GGA-PBEsol predicts that PrCoCuB2 (F222, #22) (remark: doubtful: the cell and its end members may not have kept one structure) has an energy of mixing from PrCo2B2 and PrCu2B2 in the I4/mmm structure of 133.8 meV/atom.
HSE06 gives Mg2Hg2Se3Te (P3m1, #156) a calculated smallest direct gap of 0.836 eV and a hole mass (harmonic mean over directions) of 0.229 m_e.
DD-PBE0 gives Ra2SeF2 (I4/mmm, #139) a calculated smallest direct gap of 4.411 eV.
LDA (VWN) gives Ta2Au3 (P4/nmm, #129) a density of states within about 0.2 eV of the Fermi level of 0.712 states/eV per atom.
r2SCAN0 gives cesium hydrosulfide (P2_1/m, #11) (on the lattice of CsHSe) a calculated band gap of 4.98 eV.
GGA-PBEsol predicts that Sc2Se2Te (Immm, #71) has a bulk modulus of 46 GPa.
mBEEF predicts that TaVNbRu (P4mm, #99) has a calculated band gap of 0.00 eV.
HSE06 predicts that InAl3As4 (P-43m, #215) (-1.6% uniaxial strain along [001]) has a calculated smallest direct gap of 2.098 eV.